Simulation summary

## aminated monoclinic HfO2(001), with 3.8 bridging NH2 and 3.8 bridging OH per nm², then modified (NH2 replaced by Cl: 0.9 per nm²), recoil ejection of HfCl from the surface, HfCl launched outward along the surface normal with 17.14 eV, all its atoms at one velocity, 5 Hf-O surface bonds, Hf 2.54 Å below the highest atom, 1.06 nm² cell at 0 K, single run, the outgoing fragment being the kicked atoms with any ligands still hanging on, minus any that broke away
r2SCAN molecular dynamics results
remark: may be off, as the trajectory didn't conserve energy well
surface-normal kinetic energy of the escaping fragment at 13.3 fs: 15.66 eV
surface-normal kinetic energy of the escaping fragment at 26.8 fs: 13.33 eV
surface-normal kinetic energy of the escaping fragment at 43.3 fs: 11.00 eV
surface-normal kinetic energy of the escaping fragment at 58.3 fs: 9.39 eV
surface-normal kinetic energy of the escaping fragment at 77.8 fs: 7.08 eV
surface-normal kinetic energy of the escaping fragment at 97.3 fs: 6.31 eV

## gaseous MgH, name: magnesium monohydride
binary-encounter-Bethe (BEB) theory on Hartree-Fock orbitals with an ωB97M-V threshold results
remark: this method missed its lab check
maximum total EI cross section: 4.81 Å²

## amorphous Ga-Zn oxide (Ga:Zn = 1:2), Ga atom (bonded to 4 O; 2.45 Å from the defect) at an O vacancy holding two H (charge +2; as one H on metal and a hydroxyl; the missing O was bonded to 4 Zn; nearest metals Zn at 1.8 Å, Zn at 1.9 Å, Zn at 2.1 Å, Zn at 2.4 Å and Zn at 3.4 Å)
LAK on r2SCAN geometries results
remark: such values missed their lab check; a learned potential made the glass
⁷¹Ga quadrupole coupling C_Q (eQV_zz/h): 23.9 MHz

## diffusion of the Ti self-interstitial along the Σ5 (210)[001] symmetric tilt grain boundary in rock-salt TiN
RPBE results
remark: not checked against measurements
migration activation energy E$_a$,m parallel to [001]: 0.35 eV
migration activation energy E$_a$,m parallel to [1$\bar{2}$0]: 2.82 eV
excess migration barrier over bulk for the easiest direction: 0.19 eV
migration barrier in the easiest direction minus the bulk's, plus the segregation energy: -7.29 eV